Computed values

We ran optB86b-vdW on the (0 1 0) facet of CaInBr₃ (Cmcm, No. 63) (13.8 Å film) and found that its ionization energy is 6.0 eV.
We ran PBEsol on the (11-20) facet of C40 tantalum disilicide (7.9 Å film) and found that its electron work function is 4.4 eV. When TaSi2 (P6222) is measured, the work function is 4.71 eV (298 K).